We ran SCAN on Al substituting for Mg in MgGa3 [P63/mmc] (1 in 6) (remark: doubtful: it includes the strain energy of another functional's geometry) and found that its ΔE_sub is 0.79 eV. We ran LDA on trigonal S2Se2TaW [P3m1, trigonal] and found that its density of states within about 0.4 eV of the Fermi energy is 0.369 states/eV per atom. When the (10-10) surface of 4H-SiC [P63mc] (10.7 Å film, hydrogen-capped) is calculated with HSE06@PBE, the calculated electronic band gap is 3.57 eV. Measurements on bulk SiC (4H, P63mc) find a band gap of 3.2 eV (indirect). When an alpha-O3Ti2(0001) slab (6.9 Å slab) is calculated with PBE, the E_vac − EF is 3.16 eV. As measured, O3Ti2 (R-3c) has a work function of 3.9 eV (single crystal, (10-12) face, UHV cleaved). We ran PBEsol on a cubic AgNi2Sn(110) slab [Fm-3m, cubic] (4.3 Å slab) and found that its E_surf is 1.20 J m-2. When CuGaSSe [I212121] is calculated with PBEsol, the lattice constant a is 5.427 angstrom, the lattice parameter b is 5.458 angstrom and the c is 10.85 angstrom. When the neutral V_As defect in wurtzite AlAs [P63mc, hexagonal] (72-atom supercell) is calculated with PBEsol (remark: doubtful), the total magnetization of the cell is 0.500 μ_B and the max. atomic spin moment ms is 0.032 μ_B. When a beta-AlGaO3(100) slab [C2/m, monoclinic] (17.9 Å slab) is calculated with LDA, the electron affinity χ is 4.43 eV.